Calculated properties

| Compound | System | Method | Remark | Thermodynamic energy threshold E_thr at 0 K [eV] |
|---|---|---|---|---|
| the gas-phase dissociative electron attachment e⁻ + RuO2F → RuO2 + F⁻ | - | PBE0-D3(BJ)//ωB97X-D3(BJ) | not checked against measurements | 0.84 |
| H⁻ + GeI⁺ ion-pair channel of gas-phase GeHI under electron impact | - | ωB97M-V//ωB97X-D3(BJ) | not checked against measurements | 9.17 |
| gas-phase dissociative electron attachment e⁻ + Cu(nacnac)(PH3) → Cu(PH3) + nacnac⁻ | nacnac: N,N'-dimethyl-2,4-pentanediiminato | r2SCAN-D4//ωB97X-D3(BJ) | not checked against measurements | 2.60 |
| gas-phase dissociative electron attachment e⁻ + AsH2(iPr) → AsH2⁻ + iPr | - | B2GP-PLYP-D3(BJ)//ωB97X-D3(BJ) | not checked against measurements | 1.28 |
| gas-phase SiH3⁺ formation via e⁻ + Nb(SiH3)F4 → NbF4 + SiH3⁺ + 2e⁻ | - | PBE0-D3(BJ)//ωB97X-D3(BJ) | not checked against measurements | 9.95 |
| gas-phase dissociative electron attachment e⁻ + MePO3H2 → PO(OH)2⁻ + CH3 | parent molecule: methylphosphonic acid | r2SCAN-D4//ωB97X-D3(BJ) | not checked against measurements | 1.50 |
| dissociative attachment process e + CI3 → I + CI2⁻ in the gas phase | - | r2SCAN-D4//ωB97X-D3(BJ) | not checked against measurements | -0.40 |
| gas-phase DEA channel TaO(NH2) + e⁻ → TaO + NH2⁻ | - | B2GP-PLYP-D3(BJ)//ωB97X-D3(BJ) | not checked against measurements | 3.35 |
| the gas-phase dissociative electron attachment e⁻ + CoOF → CoF + O⁻ | - | B2GP-PLYP-D3(BJ)//ωB97X-D3(BJ) | not checked against measurements; a ground state's spin is unsure | 3.40 |
| gas-phase dissociative electron attachment e⁻ + GaF3(SMe2) → GaF3⁻ + Me2S | - | B2GP-PLYP-D3(BJ)//ωB97X-D3(BJ) | not checked against measurements | -0.43 |
| gas-phase dissociative attachment (e + Mo(C6H6)2 → C6H6 + Mo(C6H6)⁻) | - | ωB97M-V//ωB97X-D3(BJ) | not checked against measurements | 2.98 |
| gas-phase dissociative electron attachment e⁻ + GeEtCl3 → GeEtCl2 + Cl⁻ | - | PBE0-D3(BJ)//ωB97X-D3(BJ) | not checked against measurements | 0.44 |
| gas-phase dissociative electron attachment e⁻ + Mo(MeCp)2 → Mo(MeCp) + MeCp⁻ | - | PBE0-D3(BJ)//ωB97X-D3(BJ) | not checked against measurements | 3.81 |
| dissociative attachment process e + YCl3(C2H4) → Cl + YCl2(C2H4)⁻ in the gas phase | - | PBE0-D3(BJ)//ωB97X-D3(BJ) | not checked against measurements | 2.92 |
| dissociative ionization of gas-phase GaClBr by electron impact to give GaBr⁺ + Cl + 2e⁻ | - | CCSD(T)//ωB97X-D3(BJ) | not checked against measurements | 11.64 |
| gas-phase dissociative ionization e⁻ + IrCp(CO)(SMe2) → IrCp(SMe2) + CO⁺ + 2 e⁻ | - | PBE0-D3(BJ)//ωB97X-D3(BJ) | not checked against measurements; a ground state's spin is unsure | 17.10 |
| SbH2⁺ + SiH3 + 2e⁻ channel in electron ionization of gas-phase SbH2(SiH3) | - | B2GP-PLYP-D3(BJ)//ωB97X-D3(BJ) | not checked against measurements | 11.05 |
| dissociative ionization of gas-phase CCl2Br2 by electron impact to give CClBr2⁺ + Cl + 2e⁻ | - | B2GP-PLYP-D3(BJ)//ωB97X-D3(BJ) | this method's mean absolute error is over its lab check's limit | 10.65 |
| gas-phase ion-pair formation e⁻ + PCl2(SMe) → PCl(SMe)⁺ + Cl⁻ + e⁻ | - | PBE0-D3(BJ)//ωB97X-D3(BJ) | not checked against measurements | 7.32 |
| MnCl + Cl⁺ + 2e⁻ channel in the electron ionization of gas-phase MnCl2 | - | CCSD(T)//ωB97X-D3(BJ) | not checked against measurements | 17.40 |
| gas-phase dissociative ionization e⁻ + Me2S2 → CH3SSCH2 + H⁺ + 2 e⁻ | parent molecule: dimethyl disulfide | B2GP-PLYP-D3(BJ)//ωB97X-D3(BJ) | not checked against measurements | 17.54 |
| the gas-phase ion-pair formation e⁻ + TiMe4 → TiMe3⁺ + CH3⁻ + e⁻ | - | r2SCAN-D4//ωB97X-D3(BJ) | not checked against measurements | 9.58 |
| the gas-phase dissociative ionization e⁻ + GeMe2(vinyl) → GeMe2 + C2H3⁺ + 2 e⁻ | - | r2SCAN-D4//ωB97X-D3(BJ) | not checked against measurements; a structure keeps a stray imaginary mode | 11.23 |
| gas-phase dissociative electron attachment e⁻ + NEtMe2 → NMe2 + C2H5⁻ | parent molecule: ethyldimethylamine | PBE0-D3(BJ)//ωB97X-D3(BJ) | not checked against measurements | 3.49 |